crystal  symmetry  case  method  ionization potential (IP) [eV]
C  Ia-3  (001) surface, 6.7 Å film, hydrogen-capped  HSE06@PBE  4.19
ZrTiO4  -  (100) film, about 8 Å thick, with S for the outermost O  DFT-HSE06  8.18